In the lab, La2CuO4 (Cmce) shows a bulk modulus of 150 GPa (orthorhombic, powder, energy-dispersive synchrotron X-ray diffraction). r2SCAN gives lanthanum cuprate (space group Cmce) a dω_max/dP of 11.8 cm-1/GPa, a γ_i of the highest-frequency mode of 2.35, a lowest mode Grüneisen parameter γ_i, excluding modes below 50 cm-1 of -3.13 and a B_0 of 131 GPa.
When BaVSi2O7 (suzukiite) is measured, the refractive index is 1.739 (at 589 nm, single value). HSE06 predicts that BaVSi2O7 (space group I4/m) has an electronic contribution to the dielectric constant of 3.04, an optical index n of 1.74, a birefringence Δn of 0.017, a sub-gap reflectivity R of 0.073 and an electronic polarizability of 13.8 Å³ per formula unit.
r2SCAN+rVV10 gives cesium nonachlorodithallate(III) (space group R-3c) a calculated smallest same-k valence-to-conduction gap with SOC of 2.60 eV.
r2SCAN+U and HSE06 gives cryolite-type sodium hexafluoromanganate(III) an electronic contribution to the dielectric constant of 2.00, a lattice contribution to the permittivity ε_latt of 4.59, an optical index n of 1.42, a birefringence Δn of 0.038, a sub-gap reflectivity R of 0.030 and an electronic polarizability of 7.41 Å³ per formula unit.